{"compound": "NaBiZr2O6", "space_group": "#146", "system": "point defect Sb_Bi, 1 in every 4 substituted", "method": "r2SCAN", "substitution energy [eV]": 0.19}
{"compound": "Co4Ga3Sn", "space_group": "R-3m", "system": "Sb substituting for Sn, 1 in 4", "method": "r2SCAN", "substitution energy [eV]": 0.18}
{"compound": "In2Al5P3As4", "space_group": "#160", "system": "point defect S_As (site 3 of 4), 1 in every 12 substituted", "method": "r2SCAN", "substitution energy [eV]": 0.55}
{"compound": "A15 Nb3Ir", "system": "point defect Lu_Nb, 1 in every 24 substituted", "method": "SevenNet-0 (machine-learned potential)", "substitution energy [eV]": 0.58}
{"compound": "ordered Hg0.5Zn0.5S", "space_group": "#115", "system": "point defect P_S, 1 in every 16 substituted", "method": "vdW-DF3-opt1", "remark": "doubtful: it includes the strain energy of another functional's geometry", "substitution energy [eV]": 1.82}
{"compound": "Nb8CN3", "space_group": "#164", "system": "point defect P_N (site 2 of 2), 1 in every 12 substituted", "method": "PBEsol", "substitution energy [eV]": 2.68}
{"compound": "Sr3FeN3", "space_group": "#176", "system": "point defect Bi_Sr, 1 in every 12 substituted", "method": "r2SCAN", "substitution energy [eV]": 2.44}
{"compound": "Sc3Zr5N8", "space_group": "R-3m", "system": "O substituting for N (next to 3 Sc and 3 Zr), 1 in 16", "method": "PBEsol", "substitution energy [eV]": -1.80}
{"compound": "TaRh2Zn", "space_group": "#139", "system": "point defect Hg_Zn, 1 in every 8 substituted", "method": "r2SCAN", "substitution energy [eV]": 1.38}
{"compound": "FeZn6", "space_group": "#225", "system": "point defect Co_Fe, 1 in every 4 substituted", "method": "PET-OMat-S (machine-learned potential)", "substitution energy [eV]": -0.17}
{"compound": "Pd2InS3", "space_group": "P-3m1", "system": "C substituting for S, 1 in 18", "method": "r2SCAN", "substitution energy [eV]": 3.52}
{"compound": "In5Ga2P5As2", "space_group": "#44", "system": "point defect Te_As (next to 4 In), 1 in every 4 substituted", "method": "LDA", "remark": "doubtful: it includes the strain energy of another functional's geometry", "substitution energy [eV]": 0.84}
{"compound": "HfNiCuIn", "space_group": "#216", "system": "point defect Ti_Hf, 1 in every 8 substituted", "method": "MACE-MPA-0 (machine-learned potential)", "substitution energy [eV]": 0.27}
{"compound": "Zr2Al3", "space_group": "#43", "system": "point defect W_Zr, 1 in every 12 substituted", "method": "HSE06", "substitution energy [eV]": 1.55}
{"compound": "HfSb2", "space_group": "#140", "system": "point defect Zr_Hf, 1 in every 8 substituted", "method": "r2SCAN+SOC", "remark": "doubtful: it includes the strain energy of another functional's geometry", "substitution energy [eV]": -0.45}
{"compound": "Cu2ZnSnSe4", "space_group": "I-42m", "system": "Sb substituting for Se, 1 in 16", "method": "PBEsol", "remark": "doubtful", "substitution energy [eV]": 1.25}
{"compound": "Sn3Si5C3Ge5", "space_group": "Pm", "system": "P substituting for Ge (site 1 of 5), 1 in 10", "method": "PET-MAD-S 1.6 (machine-learned potential)", "substitution energy [eV]": -0.38}
{"compound": "ZnGeSn2O6", "space_group": "R3", "system": "Bi substituting for Ge, 1 in 4", "method": "r2SCAN+SOC", "substitution energy [eV]": 0.88}
{"compound": "ordered Ga0.375Al0.625P", "space_group": "#38", "system": "point defect Si_Ga (site 2 of 2), 1 in every 6 substituted", "method": "SOGGA", "remark": "doubtful: it includes the strain energy of another functional's geometry", "substitution energy [eV]": 1.02}
{"compound": "Ag4Al3", "space_group": "#107", "system": "point defect Si_Al (site 1 of 3), 1 in every 15 substituted", "method": "PET-MAD-S 1.6 (machine-learned potential)", "substitution energy [eV]": 0.70}
{"compound": "PtCuTe4", "space_group": "P2/m", "system": "Co substituting for Cu, 1 in 8", "method": "PBEsol", "substitution energy [eV]": -0.57}
{"compound": "HfPt4In", "space_group": "#11", "system": "point defect Co_Pt (next to 3 Hf, 1 In and 8 Pt), 1 in every 16 substituted", "method": "PBEsol", "substitution energy [eV]": 1.16}
{"compound": "Sb4Te3", "space_group": "#166", "system": "point defect Se_Te (3-fold site), 1 in every 12 substituted", "method": "PET-OMAD-S (machine-learned potential)", "substitution energy [eV]": -0.12}
{"compound": "SrAuIn2Ge", "space_group": "#107", "system": "point defect Na_Sr, 1 in every 5 substituted", "method": "N12", "remark": "doubtful: it includes the strain energy of another functional's geometry", "substitution energy [eV]": 1.41}
{"compound": "SrCaGe", "space_group": "#157", "system": "point defect Ta_Sr, 1 in every 9 substituted", "method": "r2SCAN", "substitution energy [eV]": 3.70}
{"compound": "HfZr3O", "space_group": "R-3m", "system": "N substituting for O, 1 in 7", "method": "PBEsol", "substitution energy [eV]": 1.74}
{"compound": "ordered VMoGe1.5Si2.5", "space_group": "#38", "system": "point defect Fe_V (next to 3 Ge and 7 Si), 1 in every 6 substituted", "method": "PET-OMat-S (machine-learned potential)", "substitution energy [eV]": 0.77}
{"compound": "KLaSiSe4", "space_group": "P21", "system": "In substituting for Si, 1 in 4", "method": "HSE06", "substitution energy [eV]": 1.69}
{"compound": "Ta3V7Ge6", "space_group": "#189", "system": "point defect In_Ge (next to 2 Ge, 2 Ta and 7 V), 1 in every 12 substituted", "method": "HSE06", "substitution energy [eV]": 2.04}
{"compound": "NaSnBr3", "system": "point defect S_Br (next to 3 Na and 3 Sn) in a sheet, 1 in every 12 substituted", "method": "r2SCAN+D3(BJ)+SOC", "substitution energy [eV]": 1.76}
{"compound": "2H-SnS2", "system": "point defect Ge_Sn, 1 in every 9 substituted", "method": "optB88-vdW", "remark": "doubtful: it includes the strain energy of another functional's geometry", "substitution energy [eV]": 0.80}
{"compound": "Y6RuIn2", "space_group": "#157", "system": "point defect Sn_In, 1 in every 6 substituted", "method": "MACE-MPA-0 (machine-learned potential)", "substitution energy [eV]": -0.74}